Calculated properties

crystal, space group, case, theory, result, measured
Li4Sn, "R-3m, No. 166", -, r²SCAN, heat of formation -0.38 eV atom⁻¹, -
chalcopyrite CuInS2, I-42d, temperature: 300, r²SCAN, "LTC in the direction of easiest heat flow at room temperature from the phonon Boltzmann equation at the r2SCAN level 9.58 W/mK; direction-averaged phonon thermal conductivity of the isotopically pure crystal at room temperature from the Boltzmann transport equation with r2SCAN 9.13 W/mK; four-phonon contribution to the total scattering rate of heat-carrying phonons at room temperature (BTE, r2SCAN) 22.1 %; phonon mean free path at 50% cumulative lattice thermal conductivity at room temperature (BTE, r2SCAN) 221.5 nm; κ_ph,a (300 K, r2SCAN BTE) 8.86 W/mK; κ_lat,b (300 K, BTE, r2SCAN) 8.86 W/mK", thermal conductivity 0.037 W/(cm K) (chalcopyrite)
orthorhombic silicon diarsenide, -, -, Boltzmann equation in r2SCAN+rVV10, fraction of the phonon thermal conductivity carried by interband tunneling at room temperature (r2SCAN BTE) 0.37 %; κ_L anisotropy (max/min) at room temperature from the r²SCAN phonon BTE 24.08; smallest eigenvalue of the κ_L tensor at room temperature (r2SCAN-BTE) 1.78 W/mK; average phonon broadening relative to mode frequency at room temperature from the BTE with the r2SCAN functional 0.42 %; orientation-averaged phonon thermal conductivity at room temperature from r²SCAN Boltzmann transport calculations 16.68 W/mK, -
GeAs2S6, "R3, No. 146", -, r2SCAN+rVV10, calculated minimum direct band gap 1.15 eV, -
TlSe-type thallium indium telluride, -, -, r2SCAN+rVV10, ρ 7.27 g/cc; signed distance to the hull of all other phases (positive above) -78 meV atom⁻¹; E_coh 2.98 eV atom⁻¹, -
Y2ScTe4, C2/m, -, r²SCAN, atomic volume 32.3 Å3/atom, -
beta-Mn-type Mo3Al2C, -, (310) face, r²SCAN, γ_surf 2.38 J/m^2, -
cubic spinel cobalt ferrite, -, start: r²SCAN+U, spin-polarised G0W0@r2SCAN+U (with r2SCAN+U's spin-orbit coupling added), "separation between the conduction band edge and the lowest unoccupied d state (G0W0+SOC, r2SCAN+U starting point) 0.00 eV", -
Ba2InOsO6, "Fm-3m, No. 225", -, "r2SCAN with the gap of HSE06, with independent particles", 193 nm k value of the film 0.53; Re(ñ) of the film at 193 nm 2.18, -
RbBrO3, R3m, -, "G0W0@r2SCAN, before the exciton", one-shot GW bandgap before subtracting the exciton binding energy 7.02 eV, -
Hf2MoAl3, "P6_3/mmc, No. 194", -, "r2SCAN, intrinsic part, bands filled at 300 K", spin Hall conductivity (r2SCAN) -167 ħ/e S/cm; collinear spin Hall conductivity from r2SCAN with spins parallel to the spin current 55 ħ/e S/cm, -
cubic trivanadium silicide, -, -, r²SCAN, blueshift of the highest-frequency Raman-active mode under 1% linear compression 12.3 cm^-1, -